Computed values

| formula | space group | theory | electronic density of states at the Fermi level N(EF) [per eV per atom] |
|---|---|---|---|
| Ba4O3F | Pm-3m | r2SCAN | 0.24 |
| CuInGa | P42/mmc | r2SCAN | 0.31 |
| Al6AuBa2Pd | R-3m | r2SCAN | 0.24 |
| Fe2PSn | Pmmn | r2SCAN | 0.48 |